Calculated properties

Mg2Sc2Pt4B in I4/mmm was studied in PBEsol, where its formation enthalpy equals -0.76 eV/atom.